First-principles data

InTe (space group P6₃/mmc, #194) was studied in DFT-LDA (remark: without LO-TO splitting), where its highest optical phonon frequency at Γ equals 215 cm⁻¹.
Within PET-OMAD-S (machine-learned potential), NaLuAg8Sb4 (space group C2/m) (remark: without LO-TO splitting) is found to have a highest optical phonon frequency at Γ of 181 cm⁻¹.
Within DFT (PBEsol), a sheet of TaSe2 (remark: without LO-TO splitting) is found to have a highest optical phonon frequency at Γ of 260 cm⁻¹.
ordered Hg₀.₅Zn₀.₅Se₀.₅Te₀.₅ (space group R3m, #160) (uniaxially strained by +2% along [11-20]) was studied in Stillinger-Weber (force field) (remark: without LO-TO splitting), where its highest optical phonon frequency at Γ equals 289 cm⁻¹.
ordered W₀.₅Mo₀.₅Ru₃ (space group P-6m2, #187) was studied in MACE-MPA-0 (machine-learned potential) (remark: without LO-TO splitting), where its highest optical phonon frequency at Γ equals 193 cm⁻¹.
MgCdHgTe3 (space group P3m1) was studied in PET-MAD-S 1.6 (machine-learned potential) (remark: without LO-TO splitting), where its highest optical phonon frequency at Γ equals 262 cm⁻¹.
ordered Mg₀.₇₅Zn₀.₂₅S (space group Pm-3m, #221) ((001) biaxial strain, ε_∥ = -2.25%, ε_⊥ = 0) was studied in PET-OMAD-S+D3(BJ) (machine-learned potential) (remark: without LO-TO splitting), where its highest optical phonon frequency at Γ equals 388 cm⁻¹.
Within MACE-MPA-0 (machine-learned potential), MgCd2O3 (space group P-3m1) (remark: without LO-TO splitting) is found to have a highest optical phonon frequency at Γ of 491 cm⁻¹.